Computed values

Within HISS, a Ga dangling bond (backed by two As and one O) with added F near the interface of Al2O3 on Ga-terminated GaAs(001) (in the GaAs layer, 0.5 Å from its lower cation-terminated (001) boundary with Al₂O₃ (interface 2)) (remark: one site in one model; the site was built around H, so may be tight; a lower structure may be missing; not checked against measurements) is found to have a passivation energy ΔE_pass w.r.t. molecular F₂ at EF − E_VBM = Eg/2 in GaAs (< 0 if exothermic) of -4.73 eV and a passivation reaction energy (negative if exothermic) from HF, releasing 1/2 H₂, Fermi level at mid-gap of GaAs of -1.69 eV.
Within HSE06, the oxygen-vacancy–fluorine complex near the interface of Al₂O₃-capped GaN(0001) (amorphous Al₂O₃ on GaN(0001) (Ga face), interface no. 1, 2.7 Å from the interface into the Al₂O₃) (remark: one site in one model; includes a wider rearrangement of the stack; a lower structure may be missing; not checked against measurements) is found to have a passivation energy ΔE_pass w.r.t. molecular F₂ at EF − E_VBM = Eg/2 in GaN (< 0 if exothermic) of -3.17 eV and a passivation reaction energy (negative if exothermic) from HF, releasing 1/2 H₂, Fermi level at mid-gap of GaN of -0.27 eV.
an O vacancy with added F near the interface of amorphous ZrO2 on amorphous Al2O3 (1.8 Å into the amorphous ZrO2 from interface 1) was studied in r2SCAN (remark: one site in one model; a lower structure may be missing; not checked against measurements), where its E_reaction (passivation, F₂ reservoir) at EF = E_midgap of amorphous ZrO₂, negative for exothermic equals -4.05 eV and its passivation reaction energy with HF as source and 1/2 H₂ as by-product, EF at mid-gap of amorphous ZrO₂ (negative if exothermic) equals -1.23 eV.
Within HSE06, C_O with added F near the a-HfO₂/a-InGaZnO₄ interface (distance from interface 1 into the amorphous InGaZnO₄: 3.1 Å) (remark: one site in one model; includes a wider rearrangement of the stack; an unsure charge correction; not checked against measurements) is found to have an E_reaction (passivation, F₂ reservoir) at EF = E_midgap of amorphous InGaZnO₄, negative for exothermic of -2.06 eV and a passivation reaction energy with HF as source and 1/2 H₂ as by-product, EF at mid-gap of amorphous InGaZnO₄ (negative if exothermic) of 0.84 eV.
Within r2SCAN, a nitrogen dangling bond with three Ga neighbours plus an added F atom, near the interface of SiO₂ grown on the polar faces of Al₀.₂₅Ga₀.₇₅N (1.1 Å inside Al₀.₂₅Ga₀.₇₅N from interface 2, SiO₂/Al₀.₂₅Ga₀.₇₅N on the (0001̄) N face) (remark: one site in one model; the site was built around H, so may be tight; a lower structure may be missing; not checked against measurements) is found to have a passivation energy ΔE_pass w.r.t. molecular F₂ at EF − E_VBM = Eg/2 in Al₀.₂₅Ga₀.₇₅N (< 0 if exothermic) of -1.14 eV and a passivation reaction energy (negative if exothermic) from HF, releasing 1/2 H₂, Fermi level at mid-gap of Al₀.₂₅Ga₀.₇₅N of 1.68 eV.